Ag2SnTe3 (space group #164); hybrid DFT (HSE06); calculated band gap: 0.00 eV; vs measured: Ag2SnTe3 (phase not stated): band gap 0.08 eV (thermal gap, transport)
NiIn2Sb3 (space group C2/c); DFT (r2SCAN); calculated band gap: 0.00 eV
AlHf2Ir2LiMgSn (space group #160); r2SCANh; calculated band gap: 2.02 eV
FePd (space group I41/amd); DFT (r2SCAN); calculated band gap: 0.00 eV